Calculated properties

Formula & System & Method & Remark & ²⁹Si isotropic hyperfine coupling constant [MHz] & Silicon-29 dipolar hyperfine coupling constant (A∥ − A$_{iso}$)/2 [MHz] \\
\hline
silicon-I & (Mn$_\text{i}$ + Ga$_\text{Si}$) complex, charge 0, spin 2, about Cs symmetry, nucleus: Si with 4 Si at 2.34 to 2.43 Å and 1 Mn at 2.45 Å, 2.45 Å from the atom with the most spin & PBEsol on HSE06 geometries & the isotropic part lacks core polarization & 12.0 & 1.27 \\